Within r2SCAN+rVV10, Mo(110), with half a layer of O in threefold hollows (2×1) is found to have an ε_d − E_F of surface-layer Mo of -0.33 eV.
Mo_ML/Ta(110) (pseudomorphic) was studied in r2SCAN+rVV10 (remark: the added element's arrangement is assumed), where its ε_d − E_F of surface-layer Mo equals 0.21 eV.